First-principles data

When HgPtS2 (C2/m) is calculated with HSE06, the magnetic moment is 0.00 μB per atom.